{"compound": "ordered Mg0.5Hg0.5S", "space_group": "R-3m", "method": "r2SCAN+D3(BJ)", "hole effective mass mh* harmonically averaged over directions [m₀]": 1.093}
{"compound": "O6PbSSr", "space_group": "P312", "method": "r2SCAN+rVV10", "enthalpy of formation [eV/atom]": -1.54}